optB86b-vdW predicts that VGeSe4 (P-3m1) (2 + 2 superlattice) has a magnetic moment per atom of 0.17 μB per atom. In experiments on Ni3Fe (Pm-3m), the saturation moment per atom is 1.2 μB (Cu3Au type, 0 K, ordered state). revPBE predicts that L12 Ni3Fe (Pm-3m) has a magnetic moment per atom of 1.21 μB per atom. PBE predicts that Fe2Co2PdPtNi2 (R3m) (2 + 2 superlattice) has a magnetic moment per atom of 1.47 μB per atom. r²SCAN predicts that MnCoSi (P63/mmc) has a magnetic moment per atom of 1.08 μB per atom. PBE+rVV10L+U gives As2FeGaO6 (No. 160) (remark: not the ground state) a magnetic moment per atom of 0.50 μB per atom. LDA predicts that VCrS4 (No. 82) (1/1 superlattice) has a magnetic moment per atom of 0.50 μB per atom. LDA predicts that a 2D slab of iron(II) bromide (FeBr2) (bilayer, parallel stacking, Br above subsurface Br) has a magnetic moment per atom of 1.33 μB per atom. RPBE predicts that CoNiCu (No. 156) has a magnetic moment per atom of 0.75 μB per atom. LDA gives a 2D slab of cobalt chloride (CoCl2) (2L, parallel, top-layer Cl over bottom-layer Co) a magnetic moment per atom of 1.00 μB per atom. PBE predicts that NbMoSSeTe2 (No. 156) (2/2 superlattice) has a magnetic moment per atom of 0.00 μB per atom. LDA gives Fe2SbTe (P-6m2) a magnetic moment per atom of 0.58 μB per atom.